Task: estimate the r2SCAN+U result for CaLaFeMoO6 (P21).
Answer: magnetization M 0.3 μ_B/atom

Task: estimate the r2SCAN result for TlDy$_{6}$Si$_{2}$ (Immm) (remark: 4f moments left out).
Answer: magnetization M 0.0 μ_B/atom

Task: estimate the r2SCAN result for TaHf$_{4}$N$_{4}$ (I4/m).
Answer: magnetization M 0.0 μ_B/atom

Q: What does r2SCAN give for NbMoGaC (P63mc)?
A: The magnetization M is 0.0 μ_B/atom.

Q: What does r2SCAN give for Li4MgAu (P6/mmm)?
A: The magnetization M is 0.0 μ_B/atom.

Q: What does r2SCAN give for La16Ni8O33 (I-4)?
A: The magnetization M is 0.0 μ_B/atom.

Task: estimate the r2SCAN result for Al$_{3}$ZnCu$_{6}$ (P2$_{1}$/m).
Answer: magnetization M 0.0 μ_B/atom

Q: What does r2SCAN+rVV10 give for TlIBr (I4/mmm)?
A: The magnetization M is 0.0 μ_B/atom.

Task: estimate the r2SCAN+rVV10 result for rocksalt titanium monocarbide (Fm$\bar{3}$m).
Answer: magnetization M 0.0 μ_B/atom

Task: estimate the r2SCAN result for Sn$_{3}$PdBa$_{2}$ (Fmmm).
Answer: magnetization M 0.0 μ_B/atom

Task: estimate the r2SCAN result for HfCuCsTe$_{3}$ (P2$_{1}$/m).
Answer: magnetization M 0.0 μ_B/atom

Task: estimate the r2SCAN+U result for Mg3V2O8 (Cmce).
Answer: magnetization M 0.0 μ_B/atom

Q: What does r2SCAN+rVV10 give for TlAsO$_{2}$ (Pca2$_{1}$)?
A: The magnetization M is 0.0 μ_B/atom.

Q: What does r2SCAN give for W$_{3}$Ta$_{4}$Ti (Pmmm)?
A: The magnetization M is 0.0 μ_B/atom.

Q: What does r2SCAN give for FeTaP (Pnma)?
A: The magnetization M is 0.0 μ_B/atom.

Q: What does r2SCAN+rVV10 give for indium monosulfide (InS) (P6$_{3}$/mmc)?
A: The magnetization M is 0.0 μ_B/atom.

Task: estimate the r2SCAN+U result for CdV$_{2}$O$_{10}$P$_{2}$ (Fdd2) (remark: the magnetic order is undecided).
Answer: magnetization M 0.1 μ_B/atom

Q: What does r2SCAN+U give for NiGd$_{2}$BaO$_{5}$ (Immm)?
A: The magnetization M is 0.0 μ_B/atom.

Q: What does r2SCAN give for Pt2Si (I4/mmm)?
A: The magnetization M is 0.0 μ_B/atom.

Task: estimate the r2SCAN result for ZnLa$_{3}$O$_{6}$ (Cmc2$_{1}$).
Answer: magnetization M 0.1 μ_B/atom

Q: What does HSE06 give for titanium(IV) carbonate (Ti(CO$_{3}$)$_{2}$) (P2$_{1}$/c)?
A: The magnetization M is 0.0 μ_B/atom.

Q: What does r2SCAN+D4 give for PtNb$_{2}$Te$_{6}$ (C2/m)?
A: The magnetization M is 0.0 μ_B/atom.

Q: What does r2SCAN give for Rh$_{3}$Hf$_{7}$ (P4/mmm)?
A: The magnetization M is 0.0 μ_B/atom.

Q: What does r2SCAN give for Ti5Nb5Ge6 (Amm2)?
A: The magnetization M is 0.0 μ_B/atom.